compound	symmetry	system	theory	remark	result
Ba₂NbSi₂	Ibam	-	r2SCAN+rVV10	-	bulk modulus K 40 GPa
KAg₃Ru₂(SO₄)₆	P1̄	-	DFT-HSE06	-	calculated minimum direct energy gap 1.66 eV
(0001) 1T-nickel ditelluride surface	-	slab: large	DFT-r2SCAN	-	r2SCAN-calculated fluorine adsorption energy ΔE_F 0.50 eV
Li₃Hf₉N₁₁	P2/m	-	DFT-r2SCAN	-	magnetization M 0.00 μ_B/atom
LiSrSb	Pnma	-	an optimally tuned hybrid (PBE-based)	-	tuned fraction of short-range exact exchange 32.1 %; spatial spread of the Wannier orbital on which the hybrid functional is tuned 4.22 Å²
Sr₅Cr₂O₇	Immm	ion: Cu, by: interstitial, directions: 1	a search for hops corrected in HSE06 (with a learned potential, which alone relaxed some or all structures)	here with no correction for the supercell's size	lowest barrier to long-range interstitial Cu migration with the HSE06 hybrid functional 0.58 eV
alpha-tantalum oxyphosphate	-	substitutional fluorine on the oxygen site	the study of a defect in HSE06 (with r2SCAN's lattice and size correction)	-	impurity donor depth below the bottom of the conduction band with the HSE06 hybrid functional 1.10 eV; deepest defect level from the nearest band edge (HSE06) 1.10 eV
BaPbSe₂	P2₁/c	-	HSEsol	-	magnetization M 0.00 μ_B/atom
spinel Y₂CdS₄	-	-	DFT-r2SCAN	-	volume per atom 25.4 Å^3/atom
CsBa4Ag4	Pmmn	-	r2SCAN+rVV10	-	G-modulus 6 GPa; Young's modulus 15 GPa
Zn7GeF16	C2	-	DFT-r2SCAN	-	density ρ 4.91 g/cc; energy relative to competing phases 48 meV/atom; E_coh 3.68 eV atom⁻¹
Mn3CoAs3	Pnma	(010) surface	DFT-r2SCAN	-	E_surf 0.90 J m⁻²